crystal; symmetry; method; remark; formation energy from the elements [eV per atom]
Al2GaInP4; Amm2; DFT-PBEsol; -; -0.42
Ti3Ru; Fm-3m; MACE-MPA-0 (machine-learned potential); -; -0.32
Al2Te5; I4/m; DFT-PBEsol; -; -0.29
CaBaSeS; P1; DFT (LDA); -; -2.14
GaAgSSe; C2/m; DFT-r2SCAN; doubtful: it includes the strain energy of another functional's geometry; -0.24
Nb2Si; P63/mmc; DFT-PBEsol; -; -0.40
WNbB; Cmcm; DFT-r2SCAN; -; -0.56
ZnPb3STe3; Amm2; DFT-r2SCAN; -; -0.49